Calculated properties

At the DFT-r2SCAN level, orthorhombic ZnNa₂S₂ (Ibam, no. 72) shows an ε_∞ of 3.97, an ionic dielectric constant ε_ion of 6.91, a refractive index of 1.99, a birefringence of 0.161, a reflectivity below the band gap of 0.110 and an electronic contribution to the polarizability of 12.4 Å³ per formula unit.

At the r2SCAN and r2SCAN+rVV10 level, trigonal Hf₂Se₃S (P3̄m1, no. 164) shows an ε_∞ of 9.07, an ionic dielectric constant ε_ion of 21.0, a refractive index of 3.01, a birefringence of 0.921, a reflectivity below the band gap of 0.251 and an electronic contribution to the polarizability of 25.7 Å³ per formula unit.

At the DFT-HSE06 level, orthorhombic HfAg₂BaS₄ (I222, no. 23) shows an ε_∞ of 5.72, a refractive index of 2.39, a birefringence of 0.087, a reflectivity below the band gap of 0.168 and an electronic contribution to the polarizability of 28.8 Å³ per formula unit.

At the r2SCAN and HSE06 level, tetragonal AuBF₅ (P4/n, no. 85) shows an ε_∞ of 2.93, an ionic dielectric constant ε_ion of 3.39, a refractive index of 1.71, a birefringence of 0.570, a reflectivity below the band gap of 0.069 and an electronic contribution to the polarizability of 8.53 Å³ per formula unit.

At the DFT-r2SCAN level, monoclinic LiClO₄·H₂O (C2/c, no. 15) shows an ε_∞ of 2.27, an ionic dielectric constant ε_ion of 3.65, a refractive index of 1.51, a birefringence of 0.030, a reflectivity below the band gap of 0.041 and an electronic contribution to the polarizability of 6.44 Å³ per formula unit.

At the DFT-r2SCAN level, rhombohedral Cu₃TeS₃Cl (R3m, no. 160) shows an ε_∞ of 8.84, an ionic dielectric constant ε_ion of 2.61, a refractive index of 2.97, a birefringence of 0.444, a reflectivity below the band gap of 0.247 and an electronic contribution to the polarizability of 27.6 Å³ per formula unit.

According to r2SCAN+U and HSE06, monoclinic FeCO₃ (C2/c, no. 15) has an ε_∞ of 3.19, an ionic dielectric constant ε_ion of 4.45, a refractive index of 1.79, a birefringence of 0.232, a reflectivity below the band gap of 0.080 and an electronic contribution to the polarizability of 4.94 Å³ per formula unit. Experiment gives FeCO3 (calcite type, R-3c) a refractive index of 1.789 (geometric mean of ordinary (twice) and extraordinary indices). Experiment gives FeCO3 (siderite, R-3c) a size of the birefringence of 0.242 (at 589 nm, uniaxial negative).

According to r2SCAN and r2SCAN+rVV10, trigonal MgBr₂ (P3̄m1, no. 164) has an ε_∞ of 3.22, an ionic dielectric constant ε_ion of 2.71, a refractive index of 1.79, a birefringence of 0.082, a reflectivity below the band gap of 0.081 and an electronic contribution to the polarizability of 8.07 Å³ per formula unit.

According to DFT-r2SCAN, alluaudite-like Na₃In₂P₃O₁₂ has an ε_∞ of 2.75, an ionic dielectric constant ε_ion of 6.99, a refractive index of 1.66, a birefringence of 0.023, a reflectivity below the band gap of 0.061 and an electronic contribution to the polarizability of 21.1 Å³ per formula unit.

At the r2SCAN and r2SCAN+rVV10 level, K3As (P63/mmc) shows an ε_∞ of 6.22, an ionic dielectric constant ε_ion of 5.60, a refractive index of 2.49, a birefringence of 0.189, a reflectivity below the band gap of 0.183 and an electronic contribution to the polarizability of 22.1 Å³ per formula unit.

According to DFT-HSE06, rhombohedral TiCdO₃ has an ε_∞ of 4.74, a refractive index of 2.18, a birefringence of 0.149, a reflectivity below the band gap of 0.137 and an electronic contribution to the polarizability of 7.83 Å³ per formula unit.

According to DFT-HSE06, monoclinic Ge₂SiS₄ (P2₁/c, no. 14) has an ε_∞ of 5.98, a refractive index of 2.45, a birefringence of 0.163, a reflectivity below the band gap of 0.176 and an electronic contribution to the polarizability of 24.3 Å³ per formula unit.

According to DFT-HSE06, triclinic SrSb₂F₁₂ (P1̄, no. 2) has an ε_∞ of 2.16, a refractive index of 1.47, a birefringence of 0.022, a reflectivity below the band gap of 0.036 and an electronic contribution to the polarizability of 13.0 Å³ per formula unit.

According to DFT-r2SCAN, monoclinic AuSbP₂O₈ (C2/m, no. 12) (remark: has imaginary modes) has an ε_∞ of 2.90, a refractive index of 1.70, a birefringence of 0.139, a reflectivity below the band gap of 0.068, an electronic contribution to the polarizability of 16.6 Å³ per formula unit and a frequency of the highest polar LO mode of 1289 cm-1.

According to DFT-HSE06, hexagonal AlMgGd₃S₇ (P6₃, no. 173) has an ε_∞ of 5.95, a refractive index of 2.44, a birefringence of 0.009, a reflectivity below the band gap of 0.175 and an electronic contribution to the polarizability of 38.0 Å³ per formula unit.

According to DFT-HSE06, rhombohedral AuBa₂N (R3̄m, no. 166) has an ε_∞ of 9.41, a refractive index of 3.07, a birefringence of 0.064, a reflectivity below the band gap of 0.258 and an electronic contribution to the polarizability of 19.4 Å³ per formula unit.

At the r2SCAN and r2SCAN+rVV10 level, tetragonal BeHgTe₂ (I4̄2d, no. 122) shows an ε_∞ of 9.46, an ionic dielectric constant ε_ion of 5.19, a refractive index of 3.08, a birefringence of 0.165, a reflectivity below the band gap of 0.259 and an electronic contribution to the polarizability of 19.5 Å³ per formula unit.

At the r2SCAN and PBEsol+U level, monoclinic VCrS₃ (P2₁/m, no. 11) shows an ε_∞ of 14.7, an ionic dielectric constant ε_ion of 2.25, a refractive index of 3.84, a birefringence of 0.956, a reflectivity below the band gap of 0.344 and an electronic contribution to the polarizability of 17.1 Å³ per formula unit.

At the r2SCAN and r2SCAN+rVV10 level, rhombohedral IrInSe₃ (R3̄, no. 148) shows an ε_∞ of 13.8, an ionic dielectric constant ε_ion of 8.40, a refractive index of 3.71, a birefringence of 0.317, a reflectivity below the band gap of 0.331 and an electronic contribution to the polarizability of 23.6 Å³ per formula unit.

At the DFT-HSE06 level, Sr3In2O6 (I4/mmm) shows an ε_∞ of 3.67, a refractive index of 1.92, a birefringence of 0.060, a reflectivity below the band gap of 0.099 and an electronic contribution to the polarizability of 19.4 Å³ per formula unit.

At the r2SCAN and r2SCAN+rVV10 level, orthorhombic CuLaBaTe₂S (Cmcm, no. 63) (remark: has imaginary modes) shows an ε_∞ of 7.61, a refractive index of 2.76, a birefringence of 0.078, a reflectivity below the band gap of 0.219, an electronic contribution to the polarizability of 29.0 Å³ per formula unit and a frequency of the highest polar LO mode of 279 cm-1.

According to DFT-HSE06, monoclinic NbMnCa₂O₆ (P2₁/c, no. 14) has an ε_∞ of 4.81, a refractive index of 2.19, a birefringence of 0.080, a reflectivity below the band gap of 0.140 and an electronic contribution to the polarizability of 15.6 Å³ per formula unit.

According to r2SCAN+U and PBEsol+U, cubic V₄SiSe₄S₄ (F4̄3m, no. 216) has an ε_∞ of 11.2, an ionic dielectric constant ε_ion of 1.76, a refractive index of 3.35, a birefringence of 0.088, a reflectivity below the band gap of 0.292 and an electronic contribution to the polarizability of 48.6 Å³ per formula unit.

According to DFT-HSE06, grossular (Al₂Ca₃Si₃O₁₂) has an ε_∞ of 2.98, a refractive index of 1.73, a birefringence of 0.000, a reflectivity below the band gap of 0.071 and an electronic contribution to the polarizability of 19.7 Å³ per formula unit. As measured, it has a refractive index of 1.75 (grossular, single crystal, at 589 nm, natural green gem variety, Merelani mint).